DFT results

According to RPBE//rev-vdW-DF2, CO₂* → CO* + O* on Mo(110) precovered with 10.7 O/nm² (1.12 nm² of surface per periodic cell) (remark: the layer has a lower arrangement that the search missed) has an activation energy of the reverse reaction from the separately adsorbed products of 2.15 eV and a change in apparent activation energy relative to the clean surface, both measured from the gas phase of 1.08 eV.